compound  symmetry  case  functional  remark  formation energy with the Fermi level at midgap [eV]
sulvanite Cu3NbTe4  P-43m  Cu vacancy, in the growth that favours it most  r²SCAN+rVV10 with HSE06 band edges  -  0.51
Ba2Si5N8  Pmn2_1, orthorhombic  Si-site vacancy, site 2a at 0 0.6 0.47, in the growth that favours it most  r²SCAN with HSE06 band edges  further charges may be stable  6.66